Simulation summary

At the r2SCANh level, Mg11RuW12O48 (P2) shows a calculated SOC-corrected band gap of 1.77 eV, a mass density of 7.10 g/cm^3 and an energy relative to competing phases of 9 meV per atom.

At the r2SCANh level, Ag7InP8N16 (P-4) shows a calculated SOC-corrected band gap of 1.75 eV, a mass density of 6.21 g/cm^3 and an energy relative to competing phases of 183 meV per atom.

At the r2SCANh level, In16Mo7SeO48 (Cmmm) shows a calculated SOC-corrected band gap of 2.15 eV and a mass density of 6.41 g/cm^3.

According to r2SCANh, Ag12Hg6Ge5RuS24 (P1) has a calculated SOC-corrected band gap of 1.27 eV, a mass density of 5.60 g/cm^3 and an energy relative to competing phases of 44 meV per atom.